Computed values

Q: What does r2SCAN with HSE06 band edges give for N on O's site in CaMgP2O7 [P-1] (site 2i at 0.22 0.89 0.02)?
A: The (1+/0) donor level above the valence band is 0.67 eV, the (1+/0) donor level below the conduction band is 6.55 eV, the (0/1-) acceptor level above the valence band is 2.39 eV and the (0/1-) acceptor level below the conduction band is 4.83 eV.

Q: What does PBE0 give for substitutional Ta on the Hf site adjacent to substitutional Ba on the Hf site (TaHf–BaHf) in monoclinic hafnia [P21/c] (remark: the host may rearrange around Ba_Hf–Ta_Hf(+1))?
A: The (1+/1-) transition level above the valence band is 1.77 eV.

Task: estimate the r2SCAN with HSE06 band edges result for S on N's site in Sr7GeN6 [Pbcn] (site 8d at 0.17 0.09 1.0).
Answer: (1+/0) donor level above the valence band 2.14 eV and (1+/0) donor level below the conduction band 0.01 eV

Task: estimate the PBE0 result for an O vacancy adjacent to substitutional Sc on the Zr site (VO–ScZr) in monoclinic zirconium dioxide [P21/c] (remark: at or just beyond a band edge in HSE06).
Answer: (1-/2-) double acceptor level above the valence band 5.61 eV and (1-/2-) double acceptor level below the conduction band 0.36 eV